DFT results

transition-state theory on ωB97M-V//r²SCAN+rVV10 with a CCSD(T) cluster correction predicts that the reaction SiCl2(g) + Cl* → SiCl3* (insertion in a surface bond) at a surface Si atom on Cl-terminated Si(001)-(2×1) (2.36 nm² slab cell) (remark: not checked against measurements) has a log10 of the reaction rate per free site in s⁻¹ from the gas at 1 Torr and 400 °C of -1.4, a log10 of the reaction rate per free site in s⁻¹ from the gas at 1 Torr and 600 °C of -0.8, a log10 of the reaction rate per free site in s⁻¹ from the gas at 1 Torr and 800 °C of -0.3, a log10 of the reaction rate per free site in s⁻¹ from the gas at 1 Torr and 1000 °C of 0.0, a log10 k<sub>ads</sub>→TS (k in s⁻¹) at 400 °C of 7.4 and a log10 k<sub>ads</sub>→TS (k in s⁻¹) at 600 °C of 8.3.